compound	system	theory	remark	result
Ge segregated at the Σ5 (310)[001] symmetric tilt grain boundary in fcc Ir	most stable site, one solute atom per 0.94 nm²	DFT (r2SCAN)	-	shortest Ge-Ir distance from the solute 2.43 Å; net Bader charge of the Ge solute 0.71 e; V_Voronoi of the Ge solute 14.8 Å^3
α-cristobalite SiO2(101) with 4.9 single silanols per nm²	band of the bend of OH bonded to Al and Si (one mode per cell) at the reacting site after the step O-SiMe3* + AlCl3 → O-AlCl2* + SiMe3Cl (earlier: SiMe3(NMe2) binds at O-H and loses NMe2 as HNMe2), 1.6 nm² cell	r2SCAN+rVV10	not checked against measurements; the product may have lower forms	out-of-plane IR intensity per cell 90 km/mol
GaN	manganese-on-gallium substitution paired with an arsenic-on-nitrogen substitution (MnGa–AsN), charge -1, spin 5/2, about C3v symmetry, nucleus: Ga with 4 N at 1.95 to 1.96 Å, 4.64 Å from the atom with the most spin	hybrid DFT (HSE06)	the isotropic part lacks core polarization	principal value of A(⁶⁹Ga) closest to zero 16.3 MHz; intermediate-magnitude principal value of the ⁶⁹Ga hyperfine tensor 16.3 MHz; principal value of A(⁶⁹Ga) with the greatest magnitude 19.2 MHz
MgZnO2 (Pmc21) with Si on 3.12% of the Mg sites (6.6×10²⁰ cm⁻³)	ordered alloy, periodic array of neutral dopants, at the undoped r2SCAN lattice, no spin-orbit coupling	LAK on r2SCAN geometries	the same calculation in HSE06 missed its lab check	a-axis optical effective mass of the pure host with the Fermi level rigidly shifted to give the same electron density 0.496 m₀; m*_opt along b (rigid-band model of the undoped host at the same electron density) 0.514 m₀; m_opt,∥c (undoped host, RBA, matched electron concentration) 0.505 m₀